HSE06 ΔSCF on r2SCAN+rVV10 geometries predicts that a surface O atom (bonded to 2 Zr, and to Hf of the adsorbate; 0.2 Å below the adsorbate-free surface's top heavy atom; O-Zr 2.05 to 2.13 Å, O-adsorbate Hf 2.04 Å; one of 2 alike) beside the adsorbed product of the step O-H* + O-Hf(C5H5)(NMe2)2* → (O)2Hf(C5H5)(NMe2)* + HNMe2 (earlier: HfCp(NMe2)3 binds at O-H and loses NMe2 as HNMe2) on monoclinic ZrO₂(001) hydroxylated to 7.5 bridged OH groups/nm² (coverage 0.93 per nm²) (remark: its lab check passed, but had no case like this; the product may have lower forms) has an O 1s core ionization energy (relative to the vacuum level of the surface with no adsorbate, calibrated using one experimental peak) of 534.83 eV and a ΔBE(O 1s) vs. the substrate peak of -0.21 eV.
HSE06 ΔSCF on r2SCAN+rVV10 geometries predicts that a surface O atom (bonded to 4 La; 3.4 Å below the adsorbate-free surface's top heavy atom) beside reacted ClF3 (split into ClF2 (on La) and F (on La)) on hydroxyl-terminated hexagonal La₂O₃(0001) with a surface OH density of 10.0 nm⁻² (coverage 0.83 per nm²) (remark: its lab check passed, but had no case like this; one of several forms of this termination; the surface is metastable, as it has a lower form; other products may be lower; a little less sure, as it converged slowly) has an O 1s core ionization energy (relative to the vacuum level of the surface with no adsorbate, calibrated using one experimental peak) of 531.70 eV.
HSE06 ΔSCF on r2SCAN+rVV10 geometries predicts that a surface O atom (bonded to 2 Hf; level with the adsorbate-free surface's top heavy atom) beside reacted Ta(NMe2)5 (split into C8H24N4Ta (on Hf and O) and C2H6N (on Hf)) on bare monoclinic HfO2(001) (coverage 0.95 per nm²) (remark: its lab check passed, but had no case like this; the surface is metastable, as it has a lower form; includes a rearrangement of the slab; other products may be lower) has an O 1s core ionization energy (relative to the vacuum level of the surface with no adsorbate, calibrated using one experimental peak) of 534.87 eV and a ΔBE(O 1s) vs. the substrate peak of -1.18 eV.
HSE06 ΔSCF on r2SCAN+rVV10 geometries predicts that a surface O atom (bonded to Si, and to Ge of the adsorbate; 0.1 Å above the adsorbate-free surface's top heavy atom) beside the adsorbed product of the step O-Ge(OMe)3* + Sb(SiMe3)3 → O-Ge(OMe)2(Sb(SiMe3)2)* + SiMe3(OMe) (earlier: Ge(OMe)4 binds at O-H and loses OMe as MeOH) on hydroxylated α-cristobalite SiO₂(101) (single silanols, 4.9 OH/nm²) (coverage 0.61 per nm²) (remark: its lab check passed, but had no case like this; the product may have lower forms; less sure, as electrons probably drifted into a level that the hole pulls down) has an O 1s core ionization energy (relative to the vacuum level of the surface with no adsorbate, calibrated using one experimental peak) of 537.20 eV and a ΔBE(O 1s) vs. the substrate peak of -0.75 eV.